DFT results

crystal  case  method  remark  core-level W 4f7/2 binding energy (from the Fermi level, calibrated to one measured line) [eV]  core-level W 4f7/2 binding-energy shift (relative to the substrate's own line) [eV]  initial-state part of the W 4f7/2 shift (relative to the substrate's own line) [eV]  final-state (screening) part of the W 4f7/2 shift (relative to the substrate's own line) [eV]
pristine W(110)  surface W atom (bonded to 10 W, and to O of the adsorbate; level with the adsorbate-free surface's top heavy atom; one of 2 alike) beside the adsorbed product of the step H2O → OH* + H* (H2O dissociates at a bond to H), adsorbate coverage of 0.88 per nm²  r2SCAN ΔSCF on r2SCAN+rVV10 geometries  its lab check passed, but had no case like this; the product may have lower forms  31.27  -0.12  0.05  -0.17